SC16 gallium(III) arsenide, Te<sub>Ga</sub>, 1 in 32
functional: r2SCAN
a: 6.994 angstrom
average nearest-neighbor distance at the 4-coordinate dopant site: 2.740 angstrom
ΔV<sub>atom</sub>/V<sub>atom</sub>: 1.382 %